Simulation summary

When the gas-phase dissociative ionization e⁻ + GeCl3(OAc) → GeCl3⁺ + OAc + 2 e⁻ is calculated with r2SCAN-D4//ωB97X-D3(BJ) (remark: not checked against measurements), the 0 K thermochemical limit for the reaction is 11.91 eV.

We ran CCSD(T)//ωB97X-D3(BJ) on the gas-phase dissociative electron attachment e⁻ + TaOF2 → TaF2⁻ + O (remark: not checked against measurements; a ground state's spin is unsure) and found that its 0 K thermochemical limit for the reaction is 6.56 eV.

We ran r2SCAN-D4//ωB97X-D3(BJ) on Cl⁻ production by DEA to gas-phase SiCl<sub>2</sub>(OH)<sub>2</sub> with SiCl(OH)<sub>2</sub> as the neutral fragment (remark: not checked against measurements) and found that its 0 K thermochemical limit for the reaction is 1.22 eV.

When the gas-phase dissociative ionization e⁻ + Pt(CO)3(PH3) → Pt(CO)3⁺ + PH3 + 2 e⁻ is calculated with B2GP-PLYP-D3(BJ)//ωB97X-D3(BJ) (remark: not checked against measurements), the 0 K thermochemical limit for the reaction is 9.49 eV.

When electron-impact ion-pair formation of As⁺ and Br⁻ from gas-phase AsBr is calculated with r2SCAN-D4//ωB97X-D3(BJ) (remark: not checked against measurements; an atom's spin-orbit lowering may be too small), the 0 K thermochemical limit for the reaction is 9.46 eV.

When dissociative electron ionisation of isolated ZrF<sub>4</sub>(AsH<sub>3</sub>) (products: ZrF<sub>4</sub>, AsH<sub>3</sub>⁺, 2 e⁻) is calculated with B2GP-PLYP-D3(BJ)//ωB97X-D3(BJ) (remark: not checked against measurements), the 0 K thermochemical limit for the reaction is 10.04 eV.

We ran PBE0-D3(BJ)//ωB97X-D3(BJ) on the gas-phase dissociative ionization e⁻ + GeMe2(tBu) → GeMe(tBu)⁺ + CH3 + 2 e⁻ (remark: not checked against measurements) and found that its 0 K thermochemical limit for the reaction is 9.43 eV.

We ran B2GP-PLYP-D3(BJ)//ωB97X-D3(BJ) on the gas-phase dissociative electron attachment e⁻ + CH2(SiMe3)2 → (CH3)3SiCH2Si(CH2)(CH3)2 + H⁻ (parent molecule: bis(trimethylsilyl)methane) (remark: not checked against measurements) and found that its 0 K thermochemical limit for the reaction is 3.70 eV.

We ran ωB97M-V//ωB97X-D3(BJ) on the gas-phase dissociative electron attachment e⁻ + SnH2Ph → SnH2⁻ + Ph (remark: not checked against measurements) and found that its 0 K thermochemical limit for the reaction is 1.02 eV.

We ran CCSD(T)//ωB97X-D3(BJ) on the gas-phase dissociative electron attachment e⁻ + SiMeBr2 → SiMeBr + Br⁻ (remark: not checked against measurements) and found that its 0 K thermochemical limit for the reaction is -0.68 eV.

When the gas-phase dissociative ionization e⁻ + GaMe(NHtBu) → GaMe + NHtBu⁺ (rearranged) + 2 e⁻ is calculated with PBE0-D3(BJ)//ωB97X-D3(BJ) (remark: not checked against measurements), the 0 K thermochemical limit for the reaction is 6.81 eV.

We ran r2SCAN-D4//ωB97X-D3(BJ) on electron-impact ion-pair formation of B⁺ and S⁻ from gas-phase BS (remark: not checked against measurements) and found that its 0 K thermochemical limit for the reaction is 12.74 eV.

When the process e⁻ + ZrF(NH<sub>2</sub>) → ZrF + NH<sub>2</sub>⁻ (dissociative attachment, gas phase) is calculated with CCSD(T)//ωB97X-D3(BJ) (remark: not checked against measurements; a ground state's spin is unsure), the 0 K thermochemical limit for the reaction is 3.42 eV.

When the gas-phase dissociative electron attachment e⁻ + SiHCl2Br → SiCl2Br + H⁻ is calculated with r2SCAN-D4//ωB97X-D3(BJ) (remark: not checked against measurements), the 0 K thermochemical limit for the reaction is 2.94 eV.

We ran r2SCAN-D4//ωB97X-D3(BJ) on electron-impact ion-pair formation from gas-phase Zr(O)H<sub>2</sub> giving Zr(O)H⁺ and H⁻ (remark: not checked against measurements) and found that its 0 K thermochemical limit for the reaction is 9.25 eV.

When the CdH⁻ + H dissociation channel of electron attachment to an isolated CdH<sub>2</sub> molecule is calculated with PBE0-D3(BJ)//ωB97X-D3(BJ) (remark: not checked against measurements), the 0 K thermochemical limit for the reaction is 2.00 eV.

When the gas-phase dissociative ionization e⁻ + CoCp(C2H4) → CoCp⁺ + C2H4 + 2 e⁻ is calculated with B2GP-PLYP-D3(BJ)//ωB97X-D3(BJ) (remark: not checked against measurements; spin-contaminated), the 0 K thermochemical limit for the reaction is 8.39 eV.

When the gas-phase dissociative ionization e⁻ + ZrCl4(thf) → ZrCl3(thf) + Cl⁺ + 2 e⁻ (thf: tetrahydrofuran) is calculated with PBE0-D3(BJ)//ωB97X-D3(BJ) (remark: not checked against measurements), the 0 K thermochemical limit for the reaction is 17.67 eV.

When dissociative electron ionisation of an isolated GeBr<sub>2</sub>I molecule giving neutral GeBrI, Br⁺ and 2 outgoing electrons is calculated with r2SCAN-D4//ωB97X-D3(BJ) (remark: not checked against measurements), the 0 K thermochemical limit for the reaction is 13.61 eV.

We ran B2GP-PLYP-D3(BJ)//ωB97X-D3(BJ) on gas-phase negative ion formation via e⁻ + RuOCl2 → RuCl2⁻ + O (remark: not checked against measurements; a ground state's spin is unsure) and found that its 0 K thermochemical limit for the reaction is 2.03 eV.

We ran PBE0-D3(BJ)//ωB97X-D3(BJ) on the gas-phase ion-pair formation e⁻ + InMe2(nBu) → InMe2⁻ + nBu⁺ (rearranged) + e⁻ (remark: not checked against measurements) and found that its 0 K thermochemical limit for the reaction is 8.30 eV.

We ran PBE0-D3(BJ)//ωB97X-D3(BJ) on the gas-phase dissociative ionization e⁻ + RhCp(CO)(NMe3) → RhCp(CO) + NMe3⁺ + 2 e⁻ (remark: not checked against measurements; a ground state's spin is unsure) and found that its 0 K thermochemical limit for the reaction is 8.97 eV.

When the gas-phase dissociative electron attachment e⁻ + ZnMe(OMe) → ZnMe⁻ + OCH3 is calculated with ωB97M-V//ωB97X-D3(BJ) (remark: not checked against measurements), the 0 K thermochemical limit for the reaction is 2.86 eV.

We ran ωB97M-V//ωB97X-D3(BJ) on dissociative ionization of gaseous TiCl<sub>4</sub>(NH<sub>3</sub>) to TiCl<sub>4</sub>⁺ + NH<sub>3</sub> + 2e⁻ by electron impact (remark: not checked against measurements) and found that its 0 K thermochemical limit for the reaction is 11.98 eV.

We ran PBE0-D3(BJ)//ωB97X-D3(BJ) on electron-impact ion-pair formation from gas-phase InCl(NH<sub>3</sub>) giving In(NH<sub>3</sub>)⁺ and Cl⁻ (remark: not checked against measurements) and found that its 0 K thermochemical limit for the reaction is 5.95 eV.

We ran CCSD(T)//ωB97X-D3(BJ) on the gas-phase dissociative ionization e⁻ + IrMe2 → IrMe⁺ + CH3 + 2 e⁻ (remark: not checked against measurements) and found that its 0 K thermochemical limit for the reaction is 10.94 eV.

When the gas-phase ion-pair formation e⁻ + TiF4(thf) → TiF4⁻ + THF⁺ + e⁻ (thf: tetrahydrofuran) is calculated with PBE0-D3(BJ)//ωB97X-D3(BJ) (remark: not checked against measurements), the 0 K thermochemical limit for the reaction is 8.15 eV.

When the gas-phase ion-pair formation e⁻ + TiCpMe → TiMe⁺ + Cp⁻ + e⁻ is calculated with PBE0-D3(BJ)//ωB97X-D3(BJ) (remark: not checked against measurements), the 0 K thermochemical limit for the reaction is 8.92 eV.

We ran ωB97M-V//ωB97X-D3(BJ) on dissociative electron ionisation of an isolated MoO<sub>2</sub>FCl molecule giving neutral MoO<sub>2</sub>Cl, F⁺ and 2 outgoing electrons (remark: not checked against measurements) and found that its 0 K thermochemical limit for the reaction is 22.91 eV.

When the gas-phase dissociative ionization e⁻ + InCpCl2 → InCl2⁺ + Cp + 2 e⁻ is calculated with r2SCAN-D4//ωB97X-D3(BJ) (remark: not checked against measurements), the 0 K thermochemical limit for the reaction is 10.29 eV.

We ran B2GP-PLYP-D3(BJ)//ωB97X-D3(BJ) on the gas-phase dissociative ionization e⁻ + Ru(EtCp)Et(CO)2 → Ru(EtCp)(CO)2 + C2H5⁺ + 2 e⁻ (remark: not checked against measurements) and found that its 0 K thermochemical limit for the reaction is 10.43 eV.

When the gas-phase dissociative ionization e⁻ + SiCl3(StBu) → SiCl3⁺ + StBu + 2 e⁻ is calculated with ωB97M-V//ωB97X-D3(BJ) (remark: not checked against measurements), the 0 K thermochemical limit for the reaction is 11.55 eV.